a-InGaZnO₄ at a low density of 4.75 g/cm³, O atom (bonded to 1 In, 1 Ga and 1 Zn; 3.94 Å from the defect) at an O vacancy holding one H (charge +1; as H on metal; the missing O was bonded to 1 In, 2 Ga and 1 Zn; nearest metals Ga at 1.9 Å, Ga at 2.2 Å, In at 2.3 Å, Zn at 2.5 Å and Ga at 3.0 Å); r²SCAN (remark: not checked against measurements; a learned potential made the glass; without the cell's charged background, about 0.2 eV higher per unit of positive charge; with the core hole its sign may differ); O 1s binding energy shift without final-state effects, relative to the O average in the defect-free film: -0.07 eV; initial-state oxygen 1s core-electron binding energy minus that of the same atom without the defect: 0.05 eV